Calculated properties

compound  case  method  remark  result
baddeleyite-type hafnium dioxide  Si_Hf-Sn_Hf pair, charge -2, C1 symmetry, local vibrational mode: the 3rd highest of 3  PBEsol at r²SCAN's lattice  its lab check passed, but had no case like this; the structure may be metastable in r2SCAN; may lie within the host's longitudinal optical band  mode frequency (harmonic) 811 1/cm
InGaZnO4 (amorphous, low density, 4.75 g/cm³)  O atom (bonded to 2 In, 1 Ga and 1 Zn at 1.89 to 2.23 Å), defect-free, quenched sample 8  HSE06 on r²SCAN geometries  such values missed their lab check; a learned potential made the glass  ¹⁷O quadrupolar coupling constant C_Q -1.70 MHz